Simulation summary

formula & space group & functional & result \\
\hline
Sn3Si2GeN8 & Cm, no. 8 & DFT-PBEsol & hole effective mass (harmonic mean over directions) 0.691 m0; polycrystalline shear modulus in the Voigt-Reuss-Hill approximation 120.6 GPa; E_Hill 305.0 GPa; largest normal-mode wavenumber at the simulation cell's Brillouin-zone center 862.0 cm-1; ΔH_mix relative to Sn3Ge3N8 (Imm2) and Sn3Si3N8 (Imm2) 17.02 meV per atom; Voigt-Reuss-Hill Poisson ratio ν_VRH 0.264 \\
TaVGa & Imma & DFT-r2SCAN & average DOS within approximately ±0.4 eV of the Fermi level 0.696 states/eV per atom; polycrystalline shear modulus in the Voigt-Reuss-Hill approximation 112.3 GPa; E_Hill 282.3 GPa; Voigt-Reuss-Hill Poisson ratio ν_VRH 0.257; vL (polycrystal) 5.569 km s⁻¹; polycrystalline transverse sound velocity 3.186 km s⁻¹ \\